Simulation summary

transition-state theory on rev-vdW-DF2//r²SCAN+rVV10 run on amorphous SiO2 surface bearing 4.1 OH groups per nm², reaction O-H* + MoCl5 → O-MoCl4* + HCl at a full inhibitor layer of pivalic acid (bound by tBuCOOH + OH* → C5H9O2* + H2O; 2.8 per nm²), 1.45 nm² cell, gas at 10 Pa (remark: not checked against measurements; one patch of a glass that a learned potential made; the slab has a lower form; with estimated vibrations) finished: log10 of the net rate per site in s⁻¹, ignoring competing reactions (250 °C) = -11.8, log10 of the net rate per site in s⁻¹, ignoring competing reactions (400 °C) = -9.3, log10 of the net rate per site in s⁻¹, ignoring competing reactions (550 °C) = -7.7
transition-state theory on r²SCAN+rVV10 run on bare Ru(0001), reaction HfCp(NMe2)3 → Hf(C5H5)(NMe2)2* + NMe2* (HfCp(NMe2)3 = (cyclopentadienyl)tris(dimethylamido)hafnium) at a full inhibitor layer of 1,3-dimethylimidazol-2-ylidene (bound by IMe → C5H7N2* + ½ H2; 3.8 per nm²), 1.57 nm² cell, gas at 10 Pa (remark: not checked against measurements; a surface atom is drawn up, over an unknown barrier; from a constrained structure, not a true saddle; the final products' energy is unknown; with estimated vibrations) finished: log10 of the net rate per site in s⁻¹, ignoring competing reactions (150 °C) = -67.0, log10 of the net rate per site in s⁻¹, ignoring competing reactions (250 °C) = -55.5, log10 of the net rate per site in s⁻¹, ignoring competing reactions (350 °C) = -47.7
transition-state theory on HSE06-D3(BJ)//r²SCAN+rVV10 run on amorphous Si3N4 with 4.3 NH2 and 4.3 NH per nm², reaction N-H* + HfCp(NMe2)3 → N-Hf(C5H5)(NMe2)2* + HNMe2 (HfCp(NMe2)3 = (cyclopentadienyl)tris(dimethylamido)hafnium) at a full inhibitor layer of benzenethiol (bound by PhSH + NH2* → C6H5S* + NH3; 3.4 per nm²), less one molecule per cell,, 1.16 nm² cell, gas at 10 Pa (remark: not checked against measurements; its edge-sharing tetrahedra may be unusually reactive; one patch of a glass that a learned potential made; the slab has a lower form; with estimated vibrations) finished: log10 of the net rate per site in s⁻¹, ignoring competing reactions (150 °C) = -16.0, log10 of the net rate per site in s⁻¹, ignoring competing reactions (250 °C) = -14.0, log10 of the net rate per site in s⁻¹, ignoring competing reactions (350 °C) = -12.6
transition-state theory on optB88-vdW//r²SCAN+rVV10 run on amorphous HfO2 surface bearing 6.7 OH groups per nm², reaction Ti(NMe2)4 → Ti(NMe2)3* + NMe2* (Ti(NMe2)4 = tetrakis(dimethylamido)titanium), 1.19 nm² cell, gas at 10 Pa (remark: r2SCAN+rVV10 missed its lab check on sticking probabilities; a lower path may exist; includes a rearrangement of the surface; one patch of a glass that a learned potential made; the product can fall back, so it assumes a further step that takes 1 s; with estimated vibrations) finished: log10 of the net rate per site in s⁻¹, ignoring competing reactions (150 °C) = -11.1, log10 of the net rate per site in s⁻¹, ignoring competing reactions (250 °C) = -12.1, log10 of the net rate per site in s⁻¹, ignoring competing reactions (350 °C) = -13.2, log10 of the net rate per site in s⁻¹, ignoring competing reactions (450 °C) = -14.0
transition-state theory on r²SCAN+rVV10 run on amorphous Al2O3 surface bearing 7.2 OH groups per nm², reaction Mo(CO)6 → Mo(CO)5* + CO at a full inhibitor layer of butyl(dimethylamino)dimethylsilane (bound by SiMe2(nBu)(NMe2) + H* → SiC6H15* + C2H7N; 2.7 per nm²), 1.11 nm² cell, gas at 10 Pa (remark: not checked against measurements; from a constrained structure, not a true saddle; one patch of a glass that a learned potential made; the final products' energy is unknown; the slab has a lower form; with estimated vibrations) finished: log10 of the net rate per site in s⁻¹, ignoring competing reactions (150 °C) = -64.2, log10 of the net rate per site in s⁻¹, ignoring competing reactions (250 °C) = -52.0, log10 of the net rate per site in s⁻¹, ignoring competing reactions (350 °C) = -43.7
transition-state theory on r²SCAN+rVV10 run on bare W(110), reaction CHO2* → CHO* + O* at a full inhibitor layer of HCOOH (bound by HCOOH → CHO2* + ½ H2; 7.4 per nm²), 1.48 nm² cell (remark: this method missed its lab check on layers' densities and losses; a higher saddle may lie on the way; the loss may only thin the layer; the product can fall back, so it assumes a further step that takes 1 s; the products may lie far above their lowest places; with estimated vibrations) finished: log10 of the net rate per site in s⁻¹, ignoring competing reactions (150 °C) = -18.8, log10 of the net rate per site in s⁻¹, ignoring competing reactions (250 °C) = -15.3, log10 of the net rate per site in s⁻¹, ignoring competing reactions (350 °C) = -12.9, log10 of the net rate per site in s⁻¹, ignoring competing reactions (450 °C) = -11.2
transition-state theory on r²SCAN+rVV10 run on bare TiN(100) slab, reaction MoOCl4 → MoOCl3* + Cl* at a full inhibitor layer of butanal (bound by butanal → C4H7O* + ½ H2; 5.6 per nm²), less one molecule per cell,, 1.78 nm² cell, gas at 10 Pa (remark: not checked against measurements; from a constrained structure, not a true saddle; its electronic state is in doubt; other bonds change too; the adsorbed precursor is ionized, so this holds only at about one per cell; with estimated vibrations) finished: log10 of the net rate per site in s⁻¹, ignoring competing reactions (250 °C) = 4.2, log10 of the net rate per site in s⁻¹, ignoring competing reactions (400 °C) = 4.1, log10 of the net rate per site in s⁻¹, ignoring competing reactions (550 °C) = 3.6